SBr⁺ formation from gas-phase SBr2 (e⁻ + SBr2 → SBr⁺ + Br + 2e⁻)
functional: CCSD(T)//ωB97X-D3(BJ)
remark: not checked against measurements
thermodynamic threshold energy at 0 K: 11.39 eV

cyclo[CH(SiI)CHCHCHCH]_ads → Cp_ads + SiI_ads on IrSi(011) (Si termination, b < a < c)
functional: harmonic transition-state theory on RPBE//rev-vdW-DF2
remark: no saddle, as the path falls straight to the products; further bonds break past the saddle
lg(k_fwd/s⁻¹) at 200 °C: 12.1
lg(k_fwd/s⁻¹) at 300 °C: 12.4
lg(k_fwd/s⁻¹) at 400 °C: 12.6

O vacancy in the vicinity of the a-In3GaZn2O8/a-Al2O3 interface, mixed Al/In coordination (2 Al, 1 In), 2.0 Å inside a-Al2O3 from interface 1
functional: HISS
remark: one site in one model; one charge is only metastable; a nearby site is lower; a lower state of another sort isn't counted; includes a wider rearrangement of the stack; not converged with the cell's size; a lower structure may be missing; the same calculation in HSE06 missed its lab check
thermodynamic transition level ε(+2/+1) relative to the valence band maximum of amorphous In3GaZn2O8: 3.93 eV
thermodynamic transition level ε(+2/0) relative to the valence band maximum of amorphous In3GaZn2O8: 3.35 eV

amorphous SiO2 film surface with an areal OH density of 4.1/nm², reaction O-H* + HfCp(NMe2)3 → O-Hf(C5H5)(NMe2)2* + HNMe2 (HfCp(NMe2)3 = (cyclopentadienyl)tris(dimethylamido)hafnium) at a full inhibitor layer of butyltrihydroxysilane (bound by Si(nBu)(OH)3 + H* → SiC4H11O2* + H2O; 2.8 per nm²), cell footprint 1.45 nm², gas pressure set to 10 Pa
functional: transition-state theory on ωB97M-V//r2SCAN+rVV10
remark: not checked against measurements; an unconfirmed saddle; one patch of a glass that a learned potential made; the separated products may be too high; the slab has a lower form; with estimated vibrations
log10 of the net turnover frequency in s⁻¹ at 150 °C, neglecting competing reactions: -5.8
log10 of the net turnover frequency in s⁻¹ at 250 °C, neglecting competing reactions: -5.7
log10 of the net turnover frequency in s⁻¹ at 350 °C, neglecting competing reactions: -5.6

amorphous In-Ga-Zn oxide (In:Ga:Zn = 4:2:3), O atom (bonded to 2 In and 2 Zn; 2.52 Å from the defect) at interstitial H (charge +1; as a hydroxyl; nearest metals Zn at 2.3 Å, Zn at 2.4 Å, Zn at 2.4 Å, In at 2.5 Å and Ga at 3.0 Å)
functional: DFT (r2SCAN)
remark: such values missed their lab check; a learned potential made the glass
C_Q(¹⁷O): 2.90 MHz
ηQ: 0.35

fluorine interstitial (F_i) in a-InGaZnO4 quenched at a rate of 270 K/ps, fluoride site at q = -1, bond lengths F–Zn 1.99 and 2.36 Å, F–In 2.09 Å, EF at the CBM, referenced to ½F2
functional: DD-PBE0
remark: a learned potential made the glass; not checked against measurements; one site in one model
formation energy at charge -1: -3.61 eV

amorphous ternary oxide containing gallium and zinc in a mole ratio of 1 to 2, O atom (neighbours Ga at 1.87 Å (which has 4 O), Zn at 1.91 Å (3 O), Zn at 1.96 Å (4 O); 2.8 Å from the defect) at an O vacancy (charge +1; the missing O was bonded to 4 Zn; nearest metals Zn at 1.8 Å, Zn at 2.0 Å, Zn at 2.1 Å, Ga at 2.9 Å and Zn at 3.0 Å)
functional: LAK on r2SCAN geometries
remark: a learned potential made the glass; this form is never the stable one in HSE06
s-orbital spin population in the atom's PAW sphere: 0.004 electrons
on-site p spin magnetisation within the PAW radius: 0.044 electrons

tausonite (strontium titanate), ruthenium substitutional on titanium
functional: hybrid DFT (HSE06)
distance between Ru and its nearest neighbor O in the +4 charge state: 1.83 Å
displacement of Ru from the lattice site in charge state +4: 0.00 Å
distance between Ru and its nearest neighbor O in the +3 charge state: 1.82 Å
displacement of Ru from the lattice site in charge state +3: 0.00 Å
distance between Ru and its nearest neighbor O in the +2 charge state: 1.87 Å
displacement of Ru from the lattice site in charge state +2: 0.00 Å

Si(100)-(2×1), with one H on each dimer atom, then modified (added HCl: 1.7 per nm²), recoil ejection of SiH2 from the surface, kick along the outward normal to the group SiH2 as a whole, which has 2 Si-Si bonds to the surface and whose Si lies 1.82 Å below the highest atom, 1.18 nm² cell at 0 K, one trajectory after a recoil of 6.457 eV
functional: r2SCAN molecular dynamics
SiH2 restoring force (t = 206.84 fs): 0.04 eV/Å
SiH2 restoring force (t = 284.62 fs): 0.02 eV/Å

baddeleyite-type hafnium oxide, interstitial iron atom, charge +1, spin 3/2, about Ci symmetry, nucleus: O with 1 Fe at 2.04 Å and 3 Hf at 2.12 to 2.16 Å, 2.04 Å from the atom with the most spin, mean of 2 alike
functional: hybrid DFT (HSE06)
isotropic part of the ¹⁷O hyperfine tensor: -11.7 MHz
oxygen-17 anisotropic hyperfine constant b, defined by A∥ = a + 2b: -1.91 MHz
nuclear quadrupole coupling constant of ¹⁷O: 1.68 MHz
quadrupolar asymmetry parameter ηQ: 0.60
N↑ − N↓ in the atom's Voronoi cell: 0.039 electrons
s-orbital spin population in the atom's PAW sphere: 0.004 electrons

hydrogen-passivated Si0.5Ge0.5(100)-(2×1) surface with a single H on every dimer atom, Mo(CO)6 adsorbed, cell footprint 1.22 nm², gas pressure set to 10 Pa
functional: transition-state theory on ωB97M-V//r2SCAN+rVV10
remark: not checked against measurements; one random arrangement of the alloy
log₁₀ of the equilibrium fractional surface coverage of the undissociated molecule at 250 °C, reactions excluded: -8.5

SiMe4 adsorbed on bare NiAl(110), coverage 1.08 per nm², intact
functional: r2SCAN+rVV10
Q_Bader(adsorbate), net: -0.05 e
adsorption-induced work function change: -0.14 eV

RuCp2 adsorbed on fluorinated bixbyite In2O3(111), with 3.4 bridging F per nm², coverage 0.56 per nm², intact
functional: r2SCAN+rVV10
shortest nonbonded C···In distance between adsorbate C and surface In: 2.91 Å
largest Δr(Ru–C) upon adsorption: -0.012 Å
largest change in d(C–C) from the free to the adsorbed molecule: 0.010 Å

In-Ga-Zn oxide (amorphous, 10:1:1 metal atomic ratio), O atom (bonded to 4 In; 3.39 Å from the defect) at interstitial H (charge -1; as a hydroxyl; nearest metals In at 2.6 Å, Ga at 2.7 Å, In at 2.7 Å, In at 2.7 Å and In at 2.8 Å)
functional: LAK on r2SCAN geometries
remark: such values missed their lab check; a learned potential made the glass; it may ionize in a larger cell; metals trap two of the electrons, and in HSE06 such forms are almost never as stable as charge +1
C_Q(¹⁷O): 1.34 MHz

clean (10-10) face of beta-Si3N4, etch step CH3Cl(g) → CH3 (on 1 N) + Cl (on 1 Si), with the surface's N-Si parted (CH3Cl breaking its C-Cl bond), 1.32 nm² slab model
functional: rev-vdW-DF2//r2SCAN+rVV10
remark: not checked against measurements
activation energy from the adsorbed state: 0.50 eV
transition-state energy relative to the separated reactants: -0.66 eV
reverse activation barrier: 3.38 eV

H-covered AlN(0001)-2×2 with N adatoms, reaction H* + H* → H2(g) (recombinative desorption) at an adatom and the nearest rest atom (N-H and Al-H), lateral cell size 1.00 nm²
functional: rev-vdW-DF2//r2SCAN+rVV10
remark: not checked against measurements
energy of the separated products relative to the initial state: 2.78 eV
reaction energy (to the adsorbed products, before desorption): 2.62 eV
desorption energy of the gaseous byproduct: 0.16 eV

In-Ga-Zn oxide (amorphous, 3:1:1 metal atomic ratio), O atom (bonded to 4 In; 2.92 Å from the defect) at interstitial H (charge +1; as a hydroxyl; nearest metals In at 2.6 Å, In at 2.6 Å, In at 2.8 Å, In at 2.9 Å and In at 3.1 Å)
functional: DFT (r2SCAN)
remark: such values missed their lab check; a learned potential made the glass
C_Q(¹⁷O): 0.99 MHz
ηQ: 0.40

the gas-phase reaction ZnMe(nPr) → ZnHMe + propene
functional: transition-state theory on ωB97M-V//PBE0-D3(BJ)
remark: not checked against measurements
log10 k∞ (s⁻¹) at 200 °C: -7.5
log10 k∞ (s⁻¹) at 300 °C: -3.9
log10 k∞ (s⁻¹) at 400 °C: -1.3

cleavage of hydrogen from surface-bound CH3CH, with CH2CH and H both staying adsorbed, on tetragonal WSi2(112) terminated by silicon
functional: harmonic transition-state theory on rev-vdW-DF2
remark: this method missed its lab check on barriers; the surface itself rearranges
lg(k_fwd/s⁻¹) at 200 °C: 2.3
lg(k_fwd/s⁻¹) at 300 °C: 4.2
lg(k_fwd/s⁻¹) at 400 °C: 5.5

reaction AlH(Cp)* → AlH* + (Cp)* on Al/Sc-terminated Al3Sc(111)
functional: optB88-vdW//rev-vdW-DF2
remark: the same calculation in rev-vdW-DF2 missed its lab check
forward barrier Ea,fwd, referenced to the adsorbed reactant: 0.54 eV

BuOH adsorbed on bare Ru(0001), molecular adsorption, coverage 0.99 nm⁻²
functional: r2SCAN+rVV10
Q_Bader(adsorbate), net: 0.00 e
adsorption-induced work function change: -1.16 eV

free-standing monolayer BiOCl
functional: hybrid DFT (HSE06)
remark: such values missed their lab check
VBM w.r.t. vacuum: -8.18 eV

purple plague in Fm-3m, interstitial nitrogen atom
functional: RPBE + defect scattering theory
remark: not checked against measurements; spin-orbit coupling would change it
residual resistivity increase per at.% of defects, dilute limit: 15.2 μΩ cm per at.%

HN(CH3)2 adsorbed on the (110) facet of Al3Ti with Al as the terminating layer
functional: detailed balance with unit sticking on optB88-vdW//rev-vdW-DF2
remark: the same calculation in rev-vdW-DF2 missed its lab check on binding energies
lg(k_des/s⁻¹) at T = 200 °C: 5.3
lg(k_des/s⁻¹) at T = 300 °C: 7.2
lg(k_des/s⁻¹) at T = 400 °C: 8.6

Nb(CH3NCH2)_ads → Nb_ads + CH3NCH2_ads step on the Si-terminated NbSi2(10-12) surface
functional: harmonic transition-state theory on optB88-vdW//rev-vdW-DF2
remark: the same calculation in rev-vdW-DF2 missed its lab check on barriers; the surface itself rearranges
lg(k_fwd/s⁻¹) at 200 °C: -0.4
lg(k_fwd/s⁻¹) at 300 °C: 1.7
lg(k_fwd/s⁻¹) at 400 °C: 3.2
log10 of the reverse rate coefficient in s⁻¹ per surface site at 300 °C, for unit coverages of the reacting species: 5.6

self-standing TiO2(100) film of 6 cationic layers derived from the bulk brookite structure, indexed with a = 9.2 Å, b = 5.4 Å, c = 5.1 Å, coverage of 3 H2O per 28 Å² on each surface
functional: LDA on r2SCAN+rVV10 geometries
remark: the same calculation in r2SCAN+rVV10 missed its lab check
γ_surf (mean of both faces, relative to the crystal and free H2O at 0 K): -1.12 J/m2
ΔE per adsorbed H2O with respect to the clean film (negative when adsorption is favored): -1.349 eV

dissociation of Mo(acac)2* into Mo(acac)* and acac* on the Mo(321) surface, acac: acetylacetonate
functional: RPBE//rev-vdW-DF2
remark: an earlier saddle may be higher; the top lies below the separated reactants or products
forward barrier Ea,fwd, referenced to the adsorbed reactant: -0.34 eV

the gas-phase dissociation NiHF → NiF + H
functional: r2SCAN-D4//ωB97X-D3(BJ)
remark: not checked against measurements; an electronic state is unsure
bond dissociation energy at 0 K: 2.97 eV

silylation intermediate (RhCl(CO)2 + SiHCl3 → Rh(SiCl3)(CO)2 + HCl, gas phase), singlet, whose only reacting bonds are the old Rh-Cl and the new Rh-Si, off the path
functional: ωB97X-D3(BJ)
r_H–Cl (bond formed during the reaction): 2.73 Å
bond order (Mayer) of the H–Cl bond formed on going from reactants to products: 0.00

fluorinated α-Al2O3(0001), with 15.3 F per nm², reaction Al(C2H5)2* + F* → Al vacancy + AlF(C2H5)2(g) at a top Al atom (originally bonded to 3 O and 3 F), 1.37 nm² cell
functional: r2SCAN+rVV10
remark: not checked against measurements
desorption energy of the etching product: 2.01 eV

a-Al2O3/1L-WSe2 heterostructure, O atom (bonded to 3 Al at 1.72 to 1.81 Å; 5.5 Å into the amorphous Al2O3 from the interface) in a stack
functional: r2SCAN ΔSCF on HSE06+D3(BJ) geometries
remark: atoms' shifts narrowly missed their lab check; one small model of the interface
O 1s CLS vs. mean BE inside a-Al2O3: -0.53 eV

elementary step CCCC(CF)O* + * → CCCC(C)O* + F* on θ-CuAl2(001) with Al termination
functional: rev-vdW-DF2
remark: this method missed its lab check; the surface itself rearranges
forward barrier Ea,fwd, referenced to the adsorbed reactant: 0.05 eV